Calculated properties

Q: What does PET-OMat-S (machine-learned potential) give for ZnLa2O4 (I4/mmm, no. 139)?
A: The Hill-averaged shear modulus GH is 49.48 GPa, the Hill Young's modulus EH is 130.8 GPa, the stiffness matrix element C11 is 200.8 GPa, the stiffness matrix element C12 is 147.9 GPa, the stiffness matrix element C13 is 56.43 GPa and the stiffness matrix element C33 is 192.6 GPa.

Q: What does PET-OMAD-S (machine-learned potential) give for GaS (Pnnm)?
A: The bulk elastic modulus is 29 GPa.
When GaS (P63/mmc) is measured, the bulk modulus is 37 GPa.

Task: estimate the DFT-r2SCAN result for Sn3S (R-3c, no. 167).
Answer: min. optical phonon freq. at Γ (imag. as negative) -130.2 1/cm

Q: What does LDA+SOC give for NH4At (Imm2, no. 44) ((001) plane strained biaxially by +1%)?
A: The calculated minimum direct band gap is 1.953 eV.